SnSi7Ge8 [Amm2], neutral point defect V_Si (site 3 of 4), 48 atoms per supercell, pure elements as reference by DFT (r2SCAN) (remark: doubtful) → defect formation enthalpy ΔHf 3.18 eV
Zn4SSe3 [P3m1], neutral Se vacancy (site 3 of 3), 32-atom cell, from the pure elements by hybrid DFT (HSE06) → defect formation enthalpy ΔHf 3.87 eV
Ni4PdTi [F-43m], neutral point defect V_Pd, 24 atoms per supercell, pure elements as reference by DFT (r2SCAN) → defect formation enthalpy ΔHf 2.45 eV
V2CGe [R3m], neutral point defect v_V (site 1 of 2), 28 atoms per supercell, pure elements as reference by WC (remark: doubtful: it includes the strain energy of another functional's geometry) → defect formation enthalpy ΔHf 2.97 eV
BeCs2O2 [C2/m], neutral point defect H_i, 30 atoms per supercell, pure elements as reference by hybrid DFT (HSE06) (remark: doubtful: it includes the strain energy of another functional's geometry) → defect formation enthalpy ΔHf 1.45 eV
Pt3SnS2Se6, neutral point defect V_Se (site 2 of 6) in a sheet, 36 atoms per supercell, pure elements as reference by DFT (r2SCAN) → defect formation enthalpy ΔHf 2.12 eV
Ga5As3Te3 [Pmm2], neutral Te vacancy (3-fold site), 66-atom cell, from the pure elements by SOGGA (remark: doubtful: it includes the strain energy of another functional's geometry) → defect formation enthalpy ΔHf 2.24 eV
Al4GaBP6 [P1], neutral point defect V_P (site 4 of 6), 24 atoms per supercell, pure elements as reference by DFT (r2SCAN) → defect formation enthalpy ΔHf 3.84 eV
TlAcI, neutral point defect V_I in a sheet, 24 atoms per supercell, pure elements as reference by DFT (PBEsol) → defect formation enthalpy ΔHf 3.51 eV
Al4Fe8U [C2/m], neutral U on the Fe site (site 2 of 2), 26-atom simulation cell, with respect to the elemental phases by PET-OMat-S (machine-learned potential) → defect formation enthalpy ΔHf -0.92 eV
Nb2ZrHfS8 [C2/m], neutral point defect V_S (site 4 of 4), 24 atoms per supercell, pure elements as reference by HSE06+D3(BJ) (remark: doubtful: it includes the strain energy of another functional's geometry) → defect formation enthalpy ΔHf 4.41 eV
Ni4PdPt4Fe3 [Pm], neutral point defect V_Ni (next to 4 Fe, 4 Ni, 2 Pd and 2 Pt), 24 atoms per supercell, pure elements as reference by AM05 (remark: doubtful: it includes the strain energy of another functional's geometry) → defect formation enthalpy ΔHf 1.79 eV
Hf2SnSb3 [P-4m2], neutral Sn vacancy, 24-atom cell, from the pure elements by DFT (PBEsol) → defect formation enthalpy ΔHf 0.07 eV
PdIr3Ca2Ge4 [P-4m2], neutral point defect B_i, 30 atoms per supercell, pure elements as reference by rev-vdW-DF2 (remark: doubtful: it includes the strain energy of another functional's geometry) → defect formation enthalpy ΔHf 1.14 eV
Ni2La2GeSi [P4mm], neutral point defect Ge_Si, 24 atoms per supercell, pure elements as reference by PET-OMat-S (machine-learned potential) → defect formation enthalpy ΔHf 0.01 eV
Sn4Cu5Au [P1], neutral point defect Cu_i, 30 atoms per supercell, pure elements as reference by DFT (LDA) (remark: doubtful: it includes the strain energy of another functional's geometry) → defect formation enthalpy ΔHf -0.52 eV
Ta4WCr [P4/mmm], neutral Cr vacancy, 24-atom cell, from the pure elements by hybrid DFT (HSE06) (remark: doubtful: it includes the strain energy of another functional's geometry) → defect formation enthalpy ΔHf 1.57 eV
GaCuAg [P-6m2], neutral point defect Ag_Cu, 36 atoms per supercell, pure elements as reference by hybrid DFT (HSE06) (remark: doubtful: it includes the strain energy of another functional's geometry) → defect formation enthalpy ΔHf 0.24 eV
YCuSi [P63/mmc], neutral Cu vacancy, 24-atom cell, from the pure elements by r2SCAN+D3(BJ)-ATM → defect formation enthalpy ΔHf 1.34 eV
Ag3FeF7 [Cmmm], neutral point defect V_F (4-fold site), 33 atoms per supercell, pure elements as reference by DFT (PBEsol) (remark: not the ground state) → defect formation enthalpy ΔHf 2.03 eV
W2SrBaO8 [I-4m2], neutral point defect V_O (site 2 of 2), 36 atoms per supercell, pure elements as reference by DFT (r2SCAN) → defect formation enthalpy ΔHf 5.29 eV
AlIn3Sc4N8 [Pm], neutral point defect Al_In (site 1 of 3), 32 atoms per supercell, pure elements as reference by DFT (PBEsol) → defect formation enthalpy ΔHf -2.45 eV
Al6Ni3NbTa2 [Cm], neutral point defect Nb_Al (site 1 of 6), 36 atoms per supercell, pure elements as reference by DFT (PBEsol) → defect formation enthalpy ΔHf 0.08 eV
BiScSb2Se6, neutral point defect V_Sb (6-fold site) in a sheet, 20 atoms per supercell, pure elements as reference by DFT (PBEsol) → defect formation enthalpy ΔHf 2.59 eV
BaYCu2Ge2 [P-3m1], neutral Ba-on-Y antisite, 24-atom cell, from the pure elements by MACE-MPA-0 (machine-learned potential) → defect formation enthalpy ΔHf 2.36 eV
SnSi5Ge6 [P2], neutral point defect V_Si (site 1 of 3), 24 atoms per supercell, pure elements as reference by DFT (PBEsol) → defect formation enthalpy ΔHf 2.07 eV
Zn8SSe7 [Cm], neutral S-on-Se antisite (site 5 of 5), 32-atom cell, from the pure elements by DFT (LDA) (remark: doubtful: it includes the strain energy of another functional's geometry) → defect formation enthalpy ΔHf -0.30 eV
AlGa4In3Sb8 [Cm], neutral point defect Al_Ga (site 3 of 4), 48 atoms per supercell, pure elements as reference by PET-OMat-S+D3(BJ) (machine-learned potential) → defect formation enthalpy ΔHf 0.06 eV
SnAu4Mg2 [C2/m], neutral point defect Mg_Sn, 42 atoms per supercell, pure elements as reference by hybrid DFT (HSE06) (remark: doubtful: it includes the strain energy of another functional's geometry) → defect formation enthalpy ΔHf -1.16 eV
SnPt9Zr2 [P4/mmm], neutral point defect Sn_Pt (site 2 of 4), 24 atoms per supercell, pure elements as reference by r2SCAN+SOC (remark: doubtful: it includes the strain energy of another functional's geometry) → defect formation enthalpy ΔHf 2.60 eV
Sn4Au3AgLa2 [P-4m2], neutral point defect Ag_Sn (site 2 of 3), 30 atoms per supercell, pure elements as reference by DFT (PBEsol) → defect formation enthalpy ΔHf 0.36 eV
Al4Ga4As7Sb [Cm], neutral point defect V_Al (site 4 of 4), 32 atoms per supercell, pure elements as reference by r2SCAN+rVV10 (remark: doubtful: it includes the strain energy of another functional's geometry) → defect formation enthalpy ΔHf 3.93 eV